Simulation summary

Crystal; Symmetry; Method; Shear modulus μ [GPa]; Tensile modulus [GPa]
Ti2Sn3O10; Cmm2; DFT-r2SCAN; 105; 271
BiSc6Se5; C2/m; DFT-r2SCAN; 44; 111
In24HfAs7Se24; P1; r2SCAN+rVV10; 15; 38
SmAg4Cd2; I4/mmm; DFT-r2SCAN; 26; 71